Computed values

AuBa2N (#160)
functional: BEEF-vdW
remark: doubtful
CBM effective mass: 0.46 mₑ

AlInSe3 (#160), isolated sheet, 1-layer
functional: DFT (LDA)
CBM effective mass: 0.17 mₑ

IrCdRbCl6 (#149)
functional: DFT-PBEsol
remark: doubtful
CBM effective mass: 4.72 mₑ

Ta2FeS6 (#8)
functional: r²SCAN+D3(BJ)
remark: doubtful
CBM effective mass: 1.00 mₑ

TaOI2 (#12), isolated sheet, 2 layers thick
functional: r²SCAN+D3(BJ)
CBM effective mass: 0.66 mₑ

ZrS2 (#166), isolated sheet, 5 layers thick
functional: optB86b-vdW
CBM effective mass: 0.47 mₑ

PtSn2ZrSe8 (#5), isolated sheet, 1-layer
functional: rVV10
CBM effective mass: 0.52 mₑ

CaS2C2O6F6 (R-3), sheet, 1 layer
functional: mBEEF
CBM effective mass: 0.71 mₑ

Ba8CaSe3Te6 (P31m)
functional: DFT (LDA)
CBM effective mass: 0.36 mₑ

ZnPbSeTe (#156)
functional: DFT (LDA)
CBM effective mass: 0.27 mₑ

Pb4Sn2S2Te3Se (Amm2)
functional: DFT-PBEsol
remark: doubtful: the gap is so narrow that the bands may be inverted
CBM effective mass: 0.28 mₑ

CoTeMoO6 (#18), isolated sheet, 2 layers thick
functional: DFT-HSE06
remark: not the ground state
CBM effective mass: 1.04 mₑ

Hf2S3Se (P21/m)
functional: r²SCAN+rVV10
remark: doubtful
CBM effective mass: 0.57 mₑ

CuSe2Cl (P21/c), sheet, 3 layers
functional: r²SCAN+D3(BJ)-ATM
CBM effective mass: 1.02 mₑ

LaK2O6At (#225)
functional: DFT-PBEsol
CBM effective mass: 0.39 mₑ

Sr5BaN3H3 (#157)
functional: DFT-PBEsol
CBM effective mass: 0.62 mₑ

Cd3PbSe3S (#8)
functional: DFT-PBEsol
CBM effective mass: 0.27 mₑ

SnSr2I6 (#12), isolated sheet, 1-layer
functional: HLE17
CBM effective mass: 0.69 mₑ

Ba3PbO4 (Amm2)
functional: vdW-DF-C09
CBM effective mass: 0.83 mₑ

MoTe2 (#187)
functional: GLLB-SC
remark: doubtful
CBM effective mass: 0.80 mₑ

CsRb2Au3SbAs (R3m)
functional: OFR2
CBM effective mass: 0.32 mₑ

Ir3CoSb4P4 (#1)
functional: DFT-r2SCAN
remark: doubtful
CBM effective mass: 0.43 mₑ

Be8Se5O3 (#8)
functional: DFT-r2SCAN
CBM effective mass: 0.43 mₑ

In2SiS3 (P-1)
functional: HISS
CBM effective mass: 0.43 mₑ

CsKMg2SbAs (Imm2)
functional: DFT (LDA)
CBM effective mass: 0.12 mₑ

CuCd2GaTeS3 (Cm)
functional: DFT-r2SCAN
CBM effective mass: 0.12 mₑ

HfS2 (#166), isolated sheet, 2 layers thick
functional: rVV10
CBM effective mass: 0.44 mₑ

Sn2Sr3GeF18 (#71)
functional: DFT-PBEsol
CBM effective mass: 0.78 mₑ

Pt2Sn3S10 (#12), isolated sheet, 2 layers thick
functional: DFT (LDA)
remark: doubtful
CBM effective mass: 0.90 mₑ

PbO (P63mc), sheet, 1 layer
functional: rVV10
CBM effective mass: 0.62 mₑ

Sn3SiO8 (P-4m2)
functional: MVS
CBM effective mass: 0.41 mₑ

YLi2O6I (#148)
functional: DFT-HSE06
CBM effective mass: 0.93 mₑ